DFT results

With PBEsol, we obtain for GaAl2PSb2 [Imm2] a CBM effective mass of 0.18 m₀.

With r2SCAN, we obtain for Hg3BeS4 [P-43m] a CBM effective mass of 0.11 m₀.

With r2SCAN, we obtain for In5P3As2 [Imm2] a CBM effective mass of 0.05 m₀.

With PBEsol, we obtain for Y4Se5S [P-1] a CBM effective mass of 0.42 m₀.

Calculations on CdHg3S2Te2 [Amm2] with HSE06 (remark: doubtful: the gap is so narrow that the bands may be inverted) yield a CBM effective mass of 0.03 m₀.

With r2SCAN, we obtain for Zn3PbSSe3 [Cm] a CBM effective mass of 0.27 m₀.

Calculations on Al3AgCu2O6 [C2/m] with MS-PBEl yield a CBM effective mass of 0.64 m₀.

Calculations on ScFrSe2 [P63/mmc] with AM05+SOC yield a CBM effective mass of 0.55 m₀.

Calculations on Rb4I3BrF4 [Amm2] with PBEsol yield a CBM effective mass of 0.78 m₀.

Calculations on BiLaO2Te [I4mm] with SCAN+rVV10 yield a CBM effective mass of 0.18 m₀.

With LDA, we obtain for Mg2BrI3 [Pm] (remark: doubtful) a CBM effective mass of 0.27 m₀.

With LDA, we obtain for SnIn2F4 [I4/mmm] (remark: doubtful: the gap is so narrow that the bands may be inverted) a CBM effective mass of 0.25 m₀.

Calculations on CsRb3TlBr5 [P1] with HSE06 (remark: doubtful) yield a CBM effective mass of 0.66 m₀.

Calculations on VCu2AgSe4 [P-42m] with PBEsol yield a CBM effective mass of 1.62 m₀.

With TASK, we obtain for AgBiW2O8 (silver bismuth tungstate) [I-4] a CBM effective mass of 1.34 m₀.

With r2SCAN+rVV10, we obtain for Cd5S2Se2Te [Imm2] a CBM effective mass of 0.11 m₀.

Calculations on IrRbLiKH6 [F-43m] with HSE06 yield a CBM effective mass of 0.55 m₀.

Calculations on AgCuGe2N2O2 [Pm] with r2SCAN yield a CBM effective mass of 0.48 m₀.

Calculations on Mg2Na2PSb [P4mm] with AM05 yield a CBM effective mass of 0.19 m₀.

Calculations on Pb2Ag2Se3 [C2/m] with BLYP (remark: doubtful: it relaxed to a cell whose proportions differ from the given one's by over 8%) yield a CBM effective mass of 0.17 m₀.

With r2SCAN+SOC, we obtain for VTl3Se3S [R3m] (remark: doubtful) a CBM effective mass of 1.39 m₀.

With PBEsol, we obtain for PdRb2H6 [Fm-3m] a CBM effective mass of 0.71 m₀.

With r2SCAN+D3(BJ), we obtain for Hg2MgTe3 [I-4m2] a CBM effective mass of 0.06 m₀.

With r2SCAN, we obtain for CuAuRb2Se2 [C2/m] a CBM effective mass of 0.37 m₀.